beta-Ga2O3 (C2/m, No. 12), Be–Al complex (Be_Ga–Al_Ga), charge +1, spin 1, on the Ga site with 4 O at a mean 1.84 Å and the Ga site with 6 O at a mean 2.00 Å, about C1 symmetry, nucleus: Ga with 4 O at 1.81 to 1.93 Å, 3.37 Å from the atom with the most spin
functional: r2SCAN on HSE06 geometries
remark: the sign means little, as η is near 1
⁶⁹Ga quadrupole coupling constant: 28.3 MHz

wurtzite GaN (P63mc), Li on Ga's site next to Mn on Ga's site, charge -2, spin 2, about Cs symmetry, nucleus: Ga with 4 N at 1.92 to 1.96 Å, 3.2 Å from the atom with the most spin, mean of 2 alike
functional: r2SCAN on HSE06 geometries
⁶⁹Ga quadrupole coupling constant: -5.97 MHz
integrated spin magnetization in the atom's Voronoi volume: 0.012 electrons